Calculated properties

- amorphous SiO₂ with surface trimethylsilyloxy (2.1 nm⁻²) and OH (2.1 nm⁻²) species, band of the rock of CH3 bonded to Si (mixed with the antisymmetric Si-C stretch of CH3 bonded to Si; the 2nd highest in wavenumber of 3 such; 6 modes per cell), 1.5 nm² cell: r2SCAN+rVV10 (remark: such values missed their lab check in r2SCAN+rVV10; one small patch, and a learned potential made the glass) harmonic vibrational frequency (intensity-weighted average) 767 cm-1, harmonic frequency with H replaced by D 624 cm-1
- c-silicon, N in an interstitial position neighboring O in an interstitial position, charge +1, Cs symmetry, local vibrational mode: the 2nd highest of 6: HSE06 at r2SCAN's lattice harmonic mode frequency ω (64-site supercell, Brillouin zone sampled at one point) 831 cm-1